Computed values

When rock-salt BaO in Fm-3m (+1.2% biaxial strain in the (001) plane) is calculated with optB88-vdW, the volume per atom is 22.5 Å³/atom.

When chalcopyrite zinc silicon phosphide in I-42d (+0.8% axial strain in the [100] direction) is calculated with HSE06, the calculated minimum direct band gap is 1.996 eV, the strain energy Es is 0.382 meV/atom and the uniaxial tensile stress (negative in compression) is 0.863 GPa. Measurements on unstrained ZnSiP2 (chalcopyrite, I-42d) find a smallest direct gap of 2.96 eV (298 K, at Gamma).

When IrInO4 in P21/c is calculated with r2SCAN, the density of states N(E) averaged over approximately EF ± 0.4 eV is 0.499 states/eV per atom.

We ran Stillinger-Weber (force field) on trigonal Zn8SeTe7 in P3m1 ((10-10)-plane biaxial strain: -3%) and found that its strain energy Es is 15.22 meV/atom and its direction-averaged in-plane stress σip (positive for tension) is -3.168 GPa.

When monoclinic Tl2SnCd2Te4 in C2/m is calculated with PET-OMAD-S (machine-learned potential), the ΔEf is -0.29 eV atom⁻¹.

When rhombohedral Mg3CdGe8 in R-3m is calculated with HISS, the density of states N(E) averaged over approximately EF ± 0.4 eV is 0.175 states/eV per atom.

When cubic NbRuAs in F-43m (cell parameters taken from NbRuSb) is calculated with rSCAN, the calculated energy gap is 0.65 eV.

We ran PBEsol on trigonal InGa2AsSb2 in P3m1 ((0001)-plane biaxial strain: -3.6%) and found that its product of resistivity and electron mean free path along the c direction is 151.5 10⁻¹⁶ Ω m², its strain energy Es is 25.06 meV/atom and its direction-averaged in-plane stress σip (positive for tension) is -3.928 GPa.

We ran MACE-MPA-0 (machine-learned potential) on thortveitite-type indium germanate in C2/m (remark: doubtful: the result may have an error that comes from the set-up or the analysis; without LO-TO splitting) and found that its ω_max(Γ) is 915 cm-1.

When BaSrMoWO8 in I-4m2 is calculated with WC, the conduction-band effective mass is 1.27 mₑ.

We ran PBEsol on InGa3BAs5 in R3m (remark: without LO-TO splitting) and found that its ω_max(Γ) is 611 cm-1.

We ran MS2 on SrPdP in I41md (-0.5% uniaxial strain along [100]) and found that its volume per atom is 21.6 Å³/atom.